Simulation summary

Compound	Symmetry	Method	Result
MnCo8	I4/mmm	DFT (r2SCAN)	elongation of the equilibrium crystal shape 1.06; flatness of the equilibrium crystal shape 1; Wulff area fraction of the main facet family 33 %; Wulff-averaged surface energy 2.45 J m-2; 5 nm particle formation energy 0.207 eV atom⁻¹; sphericity of the Wulff shape 0.96
Ca$_2$Mn$_3$O$_8$	R-3m, no. 166	DFT (r2SCAN)	elongation of the equilibrium crystal shape 1; flatness of the equilibrium crystal shape 1.09; Wulff-averaged surface energy 1.244 J m-2; 5 nm particle formation energy -2.369 eV atom⁻¹; sphericity of the Wulff shape 0.95
α-Ta2C	P-3m1	DFT (r2SCAN)	elongation of the equilibrium crystal shape 1.01; flatness of the equilibrium crystal shape 1; Wulff area fraction of the main facet family 74.6 %; Wulff-averaged surface energy 2.85 J m-2; 5 nm particle formation energy -0.363 eV atom⁻¹; sphericity of the Wulff shape 0.88
CuGe$_2$As$_3$	Cc, no. 9	r2SCAN+rVV10	elongation of the equilibrium crystal shape 1.03; flatness of the equilibrium crystal shape 1.02; Wulff-averaged surface energy 0.874 J m-2; 5 nm particle formation energy 0.092 eV atom⁻¹; sphericity of the Wulff shape 0.96